Simulation summary

bare Ge(100), with buckled dimers (p(2×2)), one impact of a neutral 50 eV Ar atom, incident along the normal, aimed at a point 0.1 Å from the middle of the widest gap between the top atoms, on a line that passes 1.88 Å from Ge 1.6 Å below the top and 0.26 Å from Ge 3.0 Å below the top, slab at 0 K, depths below the host's highest atom, negative above it by r²SCAN molecular dynamics (remark: one trajectory, not a mean) → total kinetic energy of the slab atoms after 28.4 fs 8.49 eV, total kinetic energy of the slab atoms after 58.1 fs 36.79 eV, total kinetic energy of the slab atoms after 84.4 fs 17.30 eV, total kinetic energy of the slab atoms after 122.5 fs 3.91 eV, total kinetic energy of the slab atoms after 147.9 fs 2.64 eV, total kinetic energy of the slab atoms after 188.5 fs 2.63 eV
FSG dielectric (SiOF) with [F] = 7 at.% (Si$_{36}$F$_8$O$_{68}$), reaction Si-O + HBr → Si-Br + H-O of one molecule with one Si-O bond, at one 1.59 Å bond picked as typical, with the attacked Si bonded to 1 F and 3 O, and the leaving O to 2 Si at an angle of 153° to the bond by transition-state theory on r²SCAN+rVV10 (remark: not checked against measurements; the glass is a bond-switching model; the attacked bond doesn't fully break; no tunnelling or back reaction) → log10 of the attempt frequency in s⁻¹ at 25 °C, including the zero-point energy factor 11.0, log₁₀ k (k in s⁻¹, from the reactant complex, 400 °C) -2.7, lg r at 400 °C (reaction frequency r per bond in s⁻¹, gas uptake equilibrated at 1 bar) -8.2, log10 of the attempt frequency in s⁻¹ at 400 °C, including the zero-point energy factor 11.6, log₁₀ k (k in s⁻¹, from the reactant complex, 900 °C) 3.6, lg r at 900 °C (reaction frequency r per bond in s⁻¹, gas uptake equilibrated at 1 bar) -2.4
Mo interstitial in a-Al$_2$SiO$_5$, charge 0, mean over cells' lowest sites by DFT-r2SCAN (remark: a learned potential made the glass) → Bader effective charge of Mo, positive for electron loss 1.42 e, net magnetic moment (spin) 3 μ_B
gas-phase oxidative addition RhCp(CO) + HF → RhHCpF(CO) by PBE0-D3(BJ)//ωB97X-D3(BJ) (remark: the same calculation in ωB97M-V missed its lab check on transition metals' reaction enthalpies) → enthalpy of reaction at 298 K -61.9 kJ/mol
α-cristobalite SiO$_2$(101) with a single-silanol surface concentration of 4.9 × 10¹⁴ cm⁻², reaction Ge-O-H* + LaCp3 → Ge-O-La(C5H5)2* + CpH (next cycle's ligand exchange; following O-H* + GeCl4 → O-GeCl3* + HCl and then O-GeCl3* + H2O → O-GeCl2(OH)* + HCl and then O-GeCl2(OH)* + H2O → O-GeCl(OH)2* + HCl and then O-GeCl(OH)2* + H2O → O-Ge(OH)3* + HCl; the grafted Ge is bonded to one O of the surface), 1.63 nm² cell by transition-state theory on HSE06-D3(BJ)//r²SCAN+rVV10 (remark: r2SCAN+rVV10 missed its lab check on barriers; the products lie above the transition state) → decadic logarithm of the unimolecular rate constant (s⁻¹) for reaction of the adsorbed complex at 100 °C 5.5, decadic logarithm of the unimolecular rate constant (s⁻¹) for reaction of the adsorbed complex at 200 °C 7.1, decadic logarithm of the unimolecular rate constant (s⁻¹) for reaction of the adsorbed complex at 300 °C 8.1, decadic logarithm of the unimolecular rate constant (s⁻¹) for reaction of the adsorbed complex at 400 °C 8.9
dititanium nitride (space group P4$_2$/mnm), Na diffusing interstitially by optB86b-vdW on r²SCAN geometries (remark: not checked against measurements) → energy barrier for migration parallel to [001] 0.08 eV, 3D migration barrier 2.50 eV, solution energy at the highest saddle point, relative to bulk Na 5.94 eV
niobium disilicide (space group P6$_2$22), substrate-free layer, 1.2 nm thick, parallel to the (10$\bar{1}$0) plane, 17 atomic layers, both faces Si-terminated and cut 0.66 Å above the next Si layer, 300 K, current along [1-210], by projection on atomic spheres by DFT-r2SCAN → ballistic conductance projected onto layer 1 from the top (Si), normalised to the total 7.5 %, ballistic conductance projected onto layer 2 from the top (Si), normalised to the total 1.1 %, ballistic conductance projected onto layer 3 from the top (Nb), normalised to the total 22.4 %, ballistic conductance projected onto layer 4 from the top (Si), normalised to the total 1.6 %, ballistic conductance projected onto layer 5 from the top (Si), normalised to the total 1.1 %, ballistic conductance projected onto layer 6 from the top (Nb), normalised to the total 8.4 %
additional Cl atom in a-Ta$_{75}$Si$_{25}$, mean over cells, most stable site half filled in equilibrium with ideal Cl2 gas by RPBE on rescaled r²SCAN geometries (remark: not checked against measurements; a most stable site has a host atom moved to another place, and a lower one may have been missed; the glass itself settled at a site, which makes this unsure; a learned potential made the glass) → log₁₀ P (gas pressure P in bar) at 25 °C 49.7, log₁₀ P (gas pressure P in bar) at 100 °C 41.6, log₁₀ P (gas pressure P in bar) at 400 °C 27.3
amorphous form of In$_2$O$_3$, In atom (bonded to 6 O at 2.14 to 2.24 Å), defect-free, quenched sample 7 by HSE06 on r²SCAN geometries (remark: such values missed their lab check, which had only other elements; a learned potential made the glass) → C_Q (e²qQ/h) of ¹¹⁵In 125 MHz
Ru substituting for Si at the coincidence interface of Si-terminated CoSi2(111) with Ti(0001), one solute atom per 0.86 nm², matched at 7:12 surface cells, rotated by 10.9°, Ti strained by -2.2% and -2.2% by DFT-r2SCAN (remark: this method missed its lab check; an idealized interface, with no sites tried inside the Ti; the partner has distorted; a lower, rearranged form isn't counted; the host has moments that may be an artifact; the interface was relaxed in a higher electronic state; the conductor would break within itself first) → Rice-Wang change in work of separation per solute atom, solute on the CoSi$_2$ fracture surface (negative if embrittling) -0.71 eV, shift in the work of separation per unit interface area due to segregation, for cleavage leaving the solute on CoSi$_2$ -0.13 J/m^2
aluminum nitride, Si-N pair (Si$_{Al}$–N$_{i}$), charge +1, spin 1/2, about Cs symmetry, nucleus: N with 1 N at 1.35 Å, 1 Si at 1.70 Å and 3 Al at 2.17 to 2.24 Å, part of the defect and with the most spin by PBEsol on HSE06 geometries → ¹⁴N isotropic hyperfine coupling constant 8.65 MHz, ¹⁴N anisotropic hyperfine constant b (A∥ = a + 2b) 22.3 MHz, ¹⁴N nuclear quadrupole coupling constant -4.10 MHz, Voronoi spin population of the atom 0.434 electrons
the reaction 3/2 Al(C2H5)3(g) + IrCl(CO)3(g) → IrAl(s) + 1/2 Al(C2H5)Cl2(g) + 2 C2H4(g) + 2 C2H6(g) + 3 CO(g) by optB88-vdW//rev-vdW-DF2 (remark: this method missed its lab check, putting depositions too far uphill) → ΔE$_{elec}$ of reaction -0.67 eV, Gibbs reaction energy at 200 °C, all gases at 1 bar each -3.95 eV, Gibbs reaction energy at 300 °C, all gases at 1 bar each -4.58 eV, Gibbs reaction energy at 400 °C, all gases at 1 bar each -5.20 eV
aqueous cleavage of the Si-O bond of SiF-O at a corner of the cube Si8O12, whose other corners bear H (a cluster model of SiO2) by HF, 3 further explicit waters, etchant at 1 mol/L, associative path by PBE0-D3(BJ)/SMD//B3LYP-D4 (remark: this method missed its lab check) → Δ‡G at 25 °C (greatest increase from the reactants or any preceding local minimum) 67.5 kJ/mol, lg(k/s⁻¹) per bond from Eyring theory at 25 °C and c(etchant) = 1 mol/L 1.0
amorphous In-Ga-Zn oxide (In:Ga:Zn = 1:4:1), O atom (bonded to 1 In and 2 Ga; 2.90 Å from the defect) at an O vacancy (charge +2; the missing O was bonded to 3 Ga; nearest metals Ga at 1.6 Å, Ga at 2.3 Å, Ga at 3.0 Å, Ga at 3.2 Å and Ga at 3.3 Å) by DFT-r2SCAN (remark: not checked against measurements; a learned potential made the glass; includes a lasting rearrangement of the glass; without the cell's charged background, about 0.2 eV higher per unit of positive charge; with the core hole its sign may differ) → initial-state ΔBE(O 1s) vs. the O mean in the defect-free film 0.01 eV, O 1s binding energy shift in the initial-state approximation, relative to the same atom without the defect 0.01 eV
hydroxylated monoclinic HfO2(-111), with 2.3 terminal OH and 2.3 bridging OH per nm², reaction O-H* + W(NtBu)2(NMe2)2 → O-W(NtBu)2(NMe2)* + HNMe2 (first ligand exchange), 1.31 nm² cell by rev-vdW-DF2//r²SCAN+rVV10 (remark: not checked against measurements) → energy of adsorption before reaction, with negative values for bound states -1.42 eV, reaction energy from separated reactants to separated products -0.52 eV, E$_{rxn}$ at the most stable site found (separated products vs. separated reactants) -2.21 eV, ΔE$_{rxn}$ from the separated reactants to the adsorbed products, prior to desorption -1.34 eV, energy needed to release the adsorbed product into the gas phase 0.82 eV
monoclinic zirconium dioxide, Zr-site Si (Si$_{Zr}$), neutral, Si relaxed off the site, 1e20 defects/cm³, averaged over directions by r²SCAN + T-matrix and Boltzmann transport (remark: this method missed its lab check; the host's anharmonic force constants fit less well than usual) → lattice contribution to the thermal conductivity at 200 K 12.1 W/mK, lattice contribution to the thermal conductivity at 400 K 6.77 W/mK, lattice contribution to the thermal conductivity at 600 K 4.93 W/mK
amorphous In-Zn oxide (In:Zn = 5:1), O atom (bonded to 4 In; 2.73 Å from the defect) at an O vacancy (charge +2; the missing O was bonded to 4 In; nearest metals In at 2.4 Å, In at 2.4 Å, In at 2.5 Å, In at 2.6 Å and Zn at 3.7 Å) by LAK on r²SCAN geometries (remark: such values missed their lab check; a learned potential made the glass) → NQCC C_Q for ¹⁷O -2.17 MHz
amorphous In-Ga-Zn oxide (In:Ga:Zn = 2:1:2), O atom (bonded to 3 In and 1 Zn; 3.17 Å from the defect) at an O vacancy (charge +2; the missing O was bonded to 2 In and 1 Zn; nearest metals In at 2.2 Å, In at 2.3 Å, Zn at 2.5 Å, Zn at 2.9 Å and Ga at 3.5 Å) by HSE06 on r²SCAN geometries (remark: such values missed their lab check; a learned potential made the glass) → NQCC C_Q for ¹⁷O 2.54 MHz
nitrogen-doped 2H-MoSe$_2$ (P63/mmc) at a doping level of 3.2×10²⁰ atoms/cm³ (1% Se-site substitution), bulk layered crystal, periodic array of neutral dopants, at the undoped r2SCAN+rVV10 lattice, no spin-orbit coupling by LAK on r²SCAN+rVV10 geometries (remark: not checked against measurements; its carriers are neither clearly free nor bound) → total magnetic moment per dopant 0.92 μ_B, N local moment 0.15 μ_B, spin magnetic moment on the atoms coordinating N 0.03 μ_B
gaseous GaMe(OtBu), name: (tert-butoxo)(methyl)gallium by binary-encounter-Bethe (BEB) theory on G0W0 levels//ωB97X-D3(BJ) (remark: not checked against measurements) → k$_{ion}$ (Maxwellian electrons, k$_{BT}$ = 2 eV) 6.3e-16 m³/s, k$_{ion}$ (Maxwellian electrons, k$_{BT}$ = 3 eV) 4.4e-15 m³/s, k$_{ion}$ (Maxwellian electrons, k$_{BT}$ = 5 eV) 2.7e-14 m³/s, k$_{ion}$ (Maxwellian electrons, k$_{BT}$ = 10 eV) 1.4e-13 m³/s
reaction HfCpCl3* + SiCl3* → HfCpCl2* + SiCl4* on Si-terminated HfSi(210) (axes b < c < a) by rev-vdW-DF2 (remark: this method missed its lab check; the top lies below the separated reactants or products) → E$_{act}$ vs. separately adsorbed reactants 1.38 eV
Rh$_2$Si (space group Pnma), Co2Si-type structure, axes b < a < c, in shear on (101) along [010], other stresses relaxed by RPBE (remark: the same calculation in r2SCAN missed its lab check) → ideal shear strength (ISS) taken as the first peak in true stress 9.43 GPa
the reactant complex of the gas-phase protolysis IrCl3 + (CH3)2NNH2 → Ir(CH3N(CH3)NH)Cl2 + HCl, triplet by ωB97X-D3(BJ) → ΔS(298 K, 1 bar) relative to separated reactants -185.3 J/(mol K), Hirshfeld partial charge summed over the first reactant's atoms -0.34 e, spin density summed over the first reactant's atoms 1.97
amorphous indium-gallium oxide (1:1 In:Ga), Ga atom (neighbours O at 1.83, 1.86, 1.86 and 1.89 Å; nearest metal Ga at 3.16 Å; 3.61 Å from the defect) at interstitial H (charge +1; as a hydroxyl; nearest metals Ga at 2.5 Å, In at 2.7 Å, In at 2.7 Å, Ga at 2.8 Å and In at 3.1 Å) by HSE06 ΔSCF on r²SCAN geometries (remark: not checked against measurements; a learned potential made the glass; without the cell's charged background, about 0.2 eV higher per unit of positive charge) → ΔBE(Ga 2p) relative to the Ga mean in the defect-free film 0.26 eV
amorphous InGaZnO$_4$ surface with 6.9 OH groups per square nanometer, reaction O-SiMe2(NMe2)* + H2O → O-SiMe2(OH)* + HNMe2 (co-reactant's ligand exchange; following O-H* + SiMe2(NMe2)2 → O-SiMe2(NMe2)* + HNMe2; the grafted Si is bonded to one O of the surface), 1.16 nm² cell by r²SCAN+rVV10 (remark: this method missed its lab check on barriers; a higher saddle may lie on the way; one patch of a glass that a learned potential made) → activation energy from an intermediate 0.96 eV, transition state energy E$_{TS}$ referenced to the non-interacting reactants 0.11 eV, E$_a$,rev from an intermediate 0.17 eV
Al$_8$SbAs$_7$ (space group F$\bar{4}$3m), Al-site Co (Co$_{Al}$), an ordered alloy, on the 16e site with 3 As + 1 Sb neighbours at a mean 2.49 Å by DFT-r2SCAN → unpaired-spin count for q = 0 2, unpaired-spin count for q = -1 3, local magnetic moment on the Co atom in charge state 0, within its PAW sphere 1.91 μ_B, local magnetic moment on the Co atom in charge state -1, within its PAW sphere 2.22 μ_B
amorphous In-Ga oxide (In:Ga = 3:1), In atom (bonded to 6 O; 4.00 Å from the defect) at interstitial H (charge -1; as a hydroxyl; nearest metals In at 2.5 Å, In at 2.6 Å, In at 2.8 Å, In at 3.0 Å and In at 3.3 Å) by DFT-r2SCAN (remark: not checked against measurements; a learned potential made the glass; it may ionize in a larger cell; metals trap two of the electrons, and in HSE06 such forms are almost never as stable as charge +1; without the cell's charged background, about 0.2 eV higher per unit of positive charge; with the core hole its sign may differ) → initial-state ΔBE(In 1s) vs. the In mean in the defect-free film -0.59 eV, In 1s binding energy shift in the initial-state approximation, relative to the same atom without the defect -0.39 eV
β-Ga$_2$O$_3$ (010) surface without adsorbates, surface Ga atom (bonded to 3 O, and to F of the adsorbate; 0.1 Å below the adsorbate-free surface's top heavy atom; Ga-O 1.80 to 1.88 Å, Ga-adsorbate F 1.89 Å) beside reacted HF (split into F (on Ga) and H (on O)), coverage 0.73 per nm² by HSE06 ΔSCF on r²SCAN+rVV10 geometries (remark: its lab check passed, but had no case like this; the surface is metastable, as it has a lower form; other products may be lower) → Ga 2p3/2 chemical shift referenced to the substrate's own Ga 2p3/2 line 1.10 eV
C (space group Fd-3m), Al on C's site next to Sn on C's site, charge 0, spin 1/2, about Cs symmetry, nucleus: C with 2 C at 1.45 Å, 1 Al at 1.76 Å and 1 Sn at 2.13 Å, with the most spin by r²SCAN on HSE06 geometries (remark: in a test radical the isotropic part was over 25% off the all-electron value) → A$_{iso}$(¹³C) 149 MHz, ¹³C anisotropic hyperfine parameter b (A∥ = a + 2b) 46.7 MHz
silicon nitride, primary Si recoil, β-Si3N4 structure, bonded to 4 N, 182-atom cell at 0 K, kicked about 3° off [0001], 31° from pointing at a bonded neighbour, on a line that passes 0.1 Å from the Si atom 2.9 Å ahead, one trajectory after a recoil of 106 eV by r²SCAN molecular dynamics → number of displaced atoms remaining (interstitial, off-site or antisite) 6, number of replacement atoms (excluding antisites) 1, final PKA displacement 0.2 angstrom
the reaction Sc(Me-amd)Cp2* → Sc(CH3NC(CH3)NCH2)Cp2* + H* on Al/Sc-terminated Al3Sc(111) precovered with 10.3 Sc per nm², 2.03 nm² cell, Me-amd: N,N'-dimethylacetamidinate by harmonic transition-state theory on RPBE//rev-vdW-DF2 (remark: may be too fast, as any rise to the separated fragments isn't counted; further bonds break past the saddle) → log10 of the reactive sticking probability at 300 °C 0.0
B on Si's site with added H near the interface of HfO2/SiO2 on Si0.75Ge0.25(001) strained to Si, 0.0 Å into the Si0.75Ge0.25 from interface 1, the upper (001) face of Si0.75Ge0.25 against SiO2 by DFT-r2SCAN (remark: one site in one model; not checked against measurements) → dissociation energy for release of a free H atom, defect charge q = 0 in both initial and final states 3.14 eV, binding energy relative to an isolated H atom (positive if bound) with the Fermi level at the valence band maximum of Si$_{0.75}$Ge$_{0.25}$ 3.14 eV, energy gain on capture of a neutral H atom from vacuum (Fermi level at the centre of the Si$_{0.75}$Ge$_{0.25}$ gap, positive if exothermic) 3.02 eV, H binding energy E$_b$ (free-atom reference, positive if bound, E$_F$ at the Si$_{0.75}$Ge$_{0.25}$ CBM) 2.74 eV